Simulation summary

Formula, Symmetry, System, Functional, Remark, Result, experimental value
Ba4Cu2O4IClBr2, Amm2, -, r2SCAN meta-GGA, -, density of states within about 0.4 eV of the Fermi energy 0.145 states/eV per atom; enthalpy of mixing ΔH_mix from the I4mm end members Ba2CuO2ClBr and Ba2CuO2IBr 6.193 meV per atom, -
cubic potassium metatantalate, -, "point defect W_Ta, 1 of 8 replaced", r2SCAN+D3(BJ), -, calculated largest energy gap near the Fermi level 2.146 eV; calculated E_gap (HOMO-LUMO) 0.000 eV, "undoped KTaO3 (perovskite, Pm-3m): band gap = 3.6 eV"
La2AuGe, P4/mmm, "neutral Ge vacancy, 32-atom cell", optPBE-vdW, -, density of states within about 0.4 eV of the Fermi energy 0.888 states/eV per atom, -
Ca3PtZn8, R-3m, -, r2SCAN meta-GGA, -, unit cell dimension a 5.384 angstrom; lattice constant c 25.80 angstrom, -
A15 V3Sb, -, "point defect Bi_Sb, 1 of 8 replaced", DFT (PBEsol), -, substitution energy E_sub 1.46 eV, -
Sc4NS, C2/m, "point defect B_N, 1 of 6 replaced", HSE06 hybrid DFT, -, substitution energy E_sub 2.77 eV, -
Ba2MgAsSb, -, "(100) film, about 10 Å thick (on the ordered crystal's own axes)", DFT (PBEsol), -, conduction band minimum below the vacuum level 2.79 eV, -
BiSbSeTe2, -, "neutral Sb vacancy (site 3 of 3) in a sheet, 30-atom cell", r2SCAN+D3(BJ), -, calculated largest energy gap near the Fermi level 0.975 eV; calculated E_gap (HOMO-LUMO) 0.000 eV, -
AuAg12Sn3, Amm2, "neutral point defect V_Ag (site 2 of 7), cell size N_atoms = 32", r2SCAN meta-GGA, -, average displacement of first-nearest-neighbor atoms away from the defect site -0.040 angstrom; largest displacement magnitude among host-lattice atoms 0.074 angstrom, -
CaI2, R-3m, "Se substituting for I, 1 in 24", B1WC, "doubtful: differences from other cells or methods may come from unequal k-meshes, smearings or other settings", maximum local spin moment 0.468 Bohr magnetons, -
Ca2PdPtO6, P312, -, RPA@r2SCAN, -, E_form -1.63 eV atom⁻¹, -
Be2SnSiSb2As2, P1, -, HSE06 hybrid DFT, -, CBM effective mass 0.27 m_e, -